| Crystal | System | Functional | Remark | Total electron-impact ionization cross section at 50 eV [Å²] | Total electron-impact ionization cross section at 70 eV [Å²] | Total electron-impact ionization cross section at 100 eV [Å²] | Total electron-impact ionization cross section at 200 eV [Å²] | Total electron-impact ionization cross section at 500 eV [Å²] | Total electron-impact ionization cross section at 1000 eV [Å²] |
|---|---|---|---|---|---|---|---|---|---|
| gaseous W(PF3) | name: (trifluorophosphine)tungsten | binary-encounter-Bethe (BEB) theory on G0W0 levels//ωB97X-D3(BJ) | not checked against measurements; a ground state's spin is unsure | 13.1 | 13.8 | 13.6 | 11.2 | 6.83 | 4.21 |
| gaseous IrCp(CO)(OH2) | name: aqua(carbonyl)(cyclopentadienyl)iridium | binary-encounter-Bethe (BEB) theory on G0W0 levels//ωB97X-D3(BJ) | not checked against measurements | 25.6 | 26.7 | 26.0 | 20.7 | 12.3 | 7.45 |
| gaseous Mo(CNMe) | name: (methyl isocyanide)molybdenum | binary-encounter-Bethe (BEB) theory on G0W0 levels//ωB97X-D3(BJ) | not checked against measurements; a ground state's spin is unsure | 15.0 | 15.3 | 14.6 | 11.3 | 6.56 | 3.95 |
| gaseous RhCp(NMe3) | name: (cyclopentadienyl)(trimethylamine)rhodium | binary-encounter-Bethe (BEB) theory on G0W0 levels//ωB97X-D3(BJ) | not checked against measurements | 32.9 | 34.2 | 32.9 | 26.0 | 15.2 | 9.19 |